crystal  system  functional  remark  shortest Si–Si bond [Å]  maximum Si–Si bond length [Å]  Si–Mo bond length to the adsorbate [Å]
clean Si(100)-p(2×2) with buckled dimers  surface Si atom (bonded to 3 Si, and to Mo of the adsorbate; 0.3 Å below the adsorbate-free surface's top heavy atom) beside reacted MoOCl4 (split into Cl2MoO (on Si) and 2 × Cl (on Si)), coverage 0.85 × 10¹⁴ cm⁻²  r²SCAN+rVV10  other products may be lower  2.35  2.58  2.32